Simulation summary

Compound & Space group & Case & Functional & Result \\
\hline
IrSnCaO$_6$ & No. 163 & - & r²SCAN & rms displacement along one axis at 298 K (Ca) 0.085 Å; rms displacement along one axis at 298 K (Sn) 0.073 Å; rms displacement along one axis at 298 K (Ir) 0.065 Å; rms displacement along one axis at 298 K (O) 0.087 Å \\
lead-tin yellow type I (Pb$_2$SnO$_4$) & No. 135 & for T = 300 K & r²SCAN & cubic forces at classical thermal displacements percent of harmonic 17; four phonon percent of heat carrying phonons scattering 14; tunnelling percent of conductivity 10 \\